Formula, Space group, Functional, Remark, ΔH_mix relative to TaSi2 (P6222) and TaGe2 (P6222) [meV per atom]
Ta3SiGe5, C2, PBE, doubtful: it includes the strain energy of another functional's geometry, 12.69